Si (space group Fd-3m, cubic), Si-site Te impurity at the Frank partial bounding an extrinsic stacking fault, Burgers vector 1/3⟨111⟩, line along ⟨110⟩, fault plane (111), core structure: 5/7 ring, with every atom fourfold, one defect per 15.4 Å of line
functional: DFT-r2SCAN
distance from Te to its nearest atom (at the core, charge +1): 2.63 Å
Löwdin charge of Te (at the core, charge +1): 0.29 e
Hirshfeld moment of Te (at the core, charge +1): 0.06 μB
distance of its best site from the core's centre (charge +1): 3.6 Å
excess Voronoi volume of its best site in the clean core (charge +1): 10.2 %

low-density non-crystalline InGaZnO₄ (mass density 5.53 g/cm³), In atom (bonded to 5 O; 3.74 Å from the defect) at interstitial H (charge -1; as a hydroxyl; nearest metals Ga at 2.4 Å, Ga at 2.5 Å, Zn at 2.5 Å, Zn at 2.7 Å and In at 2.9 Å)
functional: DFT-r2SCAN
remark: not checked against measurements; a learned potential made the glass; metals trap two of the electrons, and in HSE06 such forms are almost never as stable as charge +1; includes a lasting rearrangement of the glass; without the cell's charged background, about 0.2 eV higher per unit of positive charge; with the core hole its sign may differ
initial-state In 1s binding-energy shift (relative to its element's mean in the defect-free film): 0.32 eV
initial-state In 1s binding-energy shift (relative to the same atom without the defect): 0.29 eV

gaseous GeH(NH2), name: amidohydridogermanium
functional: ωB97M-V without VV10//ωB97X-D3(BJ)
dipole moment: 1.29 D

SiH₃(NiPr₂) on an initially clean (100) surface of MgO, undissociated, 0.71 molecules/nm²
functional: r²SCAN+rVV10
remark: not checked against measurements
adsorption energy (negative if bound): -1.09 eV